First-principles data

cubic BiK₃ (at 0.5 GPa) was studied in HSE06@PBE, where its theoretical smallest direct gap equals 0.857 eV.